- Si<sub>2</sub>H<sub>2</sub>Cl<sub>4</sub> [P2<sub>1</sub>/c, monoclinic]: HSE06+D3 average Si-site bond length (first coordination sphere) 1.474 Å